Calculated properties

[r²SCAN+rVV10 with independent particles and HSE06's gap, at 589 nm] CsBr₄Cl (space group Cmcm): birefringence at 589 nm (if below the direct band gap) = 0.913, refractive index n at 589 nm (below the direct band gap) = 2.20
[r²SCAN with independent particles and HSE06's gap, at 589 nm] CdCs₂P₂O₇ (space group Pnma): birefringence at 589 nm (if below the direct band gap) = 0.009, refractive index n at 589 nm (below the direct band gap) = 1.60